Computed values

crystal & space group & system & theory & remark & result \\
\hline
ZnFeNiO4 & Imma & neutral O vacancy (next to 1 Fe, 2 Ni and 1 Zn), 28 atoms/cell & PBE & - & density of states within about 0.4 eV of the Fermi energy 0.482 states/eV per atom; total spin moment per cell 0.001 μ_B; max. atomic spin moment m_s 1.523 μ_B \\
TiAu2(001) surface & I4/mmm & d_slab = 12.7 Å & AM05 & - & net magnetization 0.11 μB/atom \\
Be3ZnS2Te2 & R3m & - & vdW-DF-cx & doubtful & electron band mass 0.25 mₑ \\
ScAlGaN3(010) surface & C2/c & d_slab = 9.3 Å & PBE & - & nearest-neighbor distance averaged over all atoms 2.039 Å; film thickness measured between the outermost atomic centers 7.587 Å; shortest interatomic distance 1.979 Å \\